Calculated properties

Task: estimate the rev-vdW-DF2 result for RuI adsorbate on RuAl(100), Al-terminated (remark: this method missed its lab check).
Answer: E_form (ref. Ru(s), HI(g), H2(g)) -0.80 eV

Task: estimate the HSE06 on r²SCAN geometries result for an O atom (bonded to 3 In and 1 Ga; 3.11 Å from the defect) at interstitial H (charge -1; as a hydroxyl; nearest metals Ga at 2.4 Å, In at 2.5 Å, Zn at 2.5 Å, In at 2.8 Å and In at 2.8 Å) in amorphous InGaZnO4 (cooled at 270 K/ps) (remark: such values missed their lab check; a learned potential made the glass; metals trap two of the electrons, and in HSE06 such forms are almost never as stable as charge +1; includes a lasting rearrangement of the glass).
Answer: ¹⁷O quadrupole coupling C_Q (eQV_zz/h) -2.49 MHz